{"formula": "(010) ScSe2 surface", "sg": "P-1, triclinic", "case": "terminated by Se over Se and Sc", "xc": "r2SCAN+rVV10", "Se surface-atom displacement along the outward normal, referenced to the slab center [Å]": -0.02}
{"formula": "LaPtSn", "sg": "P-62m", "case": "(10-10) surface, ending in La over Pt", "xc": "r²SCAN", "La surface-atom displacement along the outward normal, referenced to the slab center [Å]": -0.17}
{"formula": "(210) Zr2Sn surface", "sg": "Pnma, orthorhombic", "case": "terminated by Sn over 2 Zr", "xc": "r²SCAN", "Sn surface-atom displacement along the outward normal, referenced to the slab center [Å]": 0.30}
{"formula": "(10-10) AgIrSbO6 surface", "sg": "P-31c, trigonal", "case": "terminated by half a plane of Ag2O4 over IrSb", "xc": "r²SCAN", "Ag surface-atom displacement along the outward normal, referenced to the slab center [Å]": -0.16}
{"formula": "(100) RhBi3 surface", "sg": "Pnma, orthorhombic", "case": "terminated by Bi over Bi, RhBi and Bi", "xc": "r2SCAN+rVV10", "Bi surface-atom displacement along the outward normal, referenced to the slab center [Å]": -0.22}
{"formula": "Zr8Si", "sg": "I4/mmm", "case": "(110) surface, ending in 2 Zr over Zr", "xc": "r²SCAN", "Zr surface-atom displacement along the outward normal, referenced to the slab center [Å]": -0.12}
{"formula": "La3BeInS7", "sg": "P63", "case": "(10-10) surface, ending in half a plane of In over S", "xc": "r²SCAN", "In surface-atom displacement along the outward normal, referenced to the slab center [Å]": -0.47}
{"formula": "(001) Nb2PS10 surface", "sg": "P2_12_12, orthorhombic", "case": "terminated by S over 2 S", "xc": "r2SCAN+rVV10", "S surface-atom displacement along the outward normal, referenced to the slab center [Å]": 0.01}
{"formula": "(111) ScWO4 surface", "sg": "Cmmm, orthorhombic", "case": "terminated by 2 O over ScW", "xc": "r2SCAN+U", "O surface-atom displacement along the outward normal, referenced to the slab center [Å]": -0.05}
{"formula": "(211) Ruddlesden-Popper NaYTiO4 surface", "sg": "Pbcm, orthorhombic", "case": "terminated by O (out of Na2O) over 2 Na (out of Na2O) and 2 O", "xc": "r²SCAN", "O surface-atom displacement along the outward normal, referenced to the slab center [Å]": -0.36}
{"formula": "Mg5CdS6", "sg": "C2/m", "case": "(10-1) surface, ending in Mg5CdS6 over Mg5CdS6", "xc": "r²SCAN", "S surface-atom displacement along the outward normal, referenced to the slab center [Å]": 0.07, "Mg surface-atom displacement along the outward normal, referenced to the slab center [Å]": -0.14, "Cd surface-atom displacement along the outward normal, referenced to the slab center [Å]": -0.03}
{"formula": "(10-12) LaCuO2 surface", "sg": "P6_3/mmc, hexagonal", "case": "terminated by half a plane of O over half a plane of O and CuO", "xc": "r²SCAN", "O surface-atom displacement along the outward normal, referenced to the slab center [Å]": -0.45}